First-principles data

Ni2CoCrB4 (Pm), +0.75% biaxial strain in the (001) plane; r2SCAN; calculated band gap Eg 0.00 eV
ZnMgO2 (P3m1), +1% biaxial strain in the (0001) plane; PBEsol; frequency of the lowest Γ-point optical mode (negative values denote imaginary frequencies) 133.0 cm⁻¹; average electronic part of the relative permittivity 3.829
ZnPbTe2 (P-4m2); SCAN; volume per atom 36.5 Å^3/atom
InSc7N8 (P2/m), at 12 GPa; PBEsol (remark: doubtful: the gap is so narrow that the bands may be inverted); hole conductivity effective mass (directional harmonic mean) 0.418 m₀